First-principles data

vdW-DF-C09 run on hexagonal ZrMoS4 (space group P-6m2), Br_S defect (next to 3 Zr), 1 of 16 replaced (remark: doubtful) finished: near-Fermi-level density of states (DOS, window half-width ≈ 0.4 eV) = 0.268 states/eV per atom
DFT (PBEsol) run on rhombohedral Ta3WMo3 (space group R3m), Nb_Ta defect (site 3 of 3), doped at 1 in 12, biaxially strained by -2.25% in the (0001) plane finished: substitution energy E_sub = 0.13 eV